At the r²SCAN level, Cl on the S site in TiSn3S4Te4 (space group No. 12) (1 in 12) shows an energy of substitution of -1.00 eV. At the HSE06 level, Zn substituting for Cd in Rb2MgCdF6 (space group P4/mmm) (1 in 4) (remark: doubtful: it includes the strain energy of another functional's geometry) shows an energy of substitution of -0.59 eV. At the PBEsol level, Ru substituting for Pd in PdSe2 (space group Pbca) (1 in 8) shows an energy of substitution of -0.36 eV. According to r²SCAN, Bi on the Se site (next to 1 Cd, 2 Hg and 1 Zn) in Cd2HgZn3Se6 (space group No. 8) (1 in 18) has an energy of substitution of 2.35 eV. At the r²SCAN level, Cd on the Si site in A15 Nb3Si (1 in 8) shows an energy of substitution of 2.32 eV. According to r2SCAN+rVV10, Al substituting for C (2-fold site) in CsC2N5 (space group C2/c) (1 in 8) (remark: doubtful: it includes the strain energy of another functional's geometry) has an energy of substitution of 2.44 eV. According to r²SCAN, Zn on the Sn site (site 1 of 3) in Sr2MgGa3Sn4 (space group No. 21) (1 in 12) has an energy of substitution of -0.29 eV. At the optB88-vdW level, La on the Hf site in HfSe3 (space group No. 11) (1 in 8) (remark: doubtful: it includes the strain energy of another functional's geometry) shows an energy of substitution of -0.09 eV.